Simulation summary

formula & space group & method & atomic volume [Å^3/atom] \\
\hline
SnZnCa$_2$BaSiO$_8$ & #143 & rigid-ion Morse (force field) & 13.6 \\